First-principles data

HfSnS₂Te₂ in P3m1, Vac_{S}⁰ (site 1 of 4), 36-atom simulation cell, with respect to the elemental phases by HSE06+D3(BJ) (remark: doubtful: it includes the strain energy of another functional's geometry) -> defect formation energy 4.60 eV
Cs2AgPbBr6 in I4/m by HSE06 -> energy of formation -1.25 eV/atom
H-phase Ti₂AlC, S_{C}, sublattice concentration 1/8 by MS0 (remark: doubtful: it includes the strain energy of another functional's geometry) -> substitution energy 0.14 eV
SrPdTe in I41md by PET-OMAD-S (machine-learned potential) -> energy of formation -1.12 eV/atom
Hf6NbC7 in R-3m, neutral Hf vacancy (site 1 of 3), 42-atom cell by OFR2 -> density of states within about 0.4 eV of the Fermi level 0.207 states/eV per atom
Zr₃Co₂PdAl₃ in P31m, Vac_{Zr}⁰, 27-site supercell by PBEsol -> density of states within about 0.4 eV of the Fermi level 0.715 states/eV per atom
ZrCo₂P₂ in P3̄m1, (112̄0) facet, thickness t = 7.3 Å by PBEsol -> work function 4.46 eV
Zn₂AlGa₃Se₄S₄ in P222 by SevenNet-l3i5 (machine-learned potential) -> volume 23.0 Å³/atom
Y₂Ni₂O₇ in Fd3̄m, Vac_{Y}⁰, 44-site supercell by r2SCAN -> net spin moment of the cell 3 μB, largest spin moment on one atom 0.446 μB
AgC4N3 in Ima2, Cu substituting for Ag, 1 in 4 by rVV10 -> substitution energy -0.62 eV
Ti₃Rh₂Pt₂ in C2/m, (001) facet, thickness t = 12.6 Å by HSE06 -> theoretical band gap 0.00 eV
Ti3Ir2NiInAl2 in Amm2, neutral Al vacancy, 27-atom cell by HSE06 -> density of states within about 0.4 eV of the Fermi level 0.318 states/eV per atom